Compound, Space group, Case, Method, Remark, Work function [eV]
Ge2SnTe4, No. 12, "(110) facet, d_slab = 3.9 Å", HSE06, doubtful, 4.7
ZnCoRuTa, No. 216, "(110) facet, d_slab = 12.7 Å", r2SCAN, -, 4.7
GaZnScCa, No. 216, "(110) facet, d_slab = 12.2 Å", v2-sregTM, -, 3.4
Y5TiN6, C2/m, "(010) surface, 10.1 Å film", LDA, -, 2.7